- AuGaP2Se6 [P-31c, no. 163]: r2SCAN+D3(BJ) E_f -0.18 eV atom⁻¹